1. Nb2AlC MAX phase (P6_3/mmc, #194), substitutional Mg impurity at the Al site (Mg_Al), Mg doping level: 12.5%: r2SCAN density of states within about 0.4 eV of the Fermi level 0.355 states/eV per atom
2. Nb3W3Mo (Cm, #8), substitutional Bi impurity at the W site (Bi_W) (site 1 of 3), on 1 of 12 sublattice sites: r2SCAN+rVV10 density of states within about 0.4 eV of the Fermi level 0.647 states/eV per atom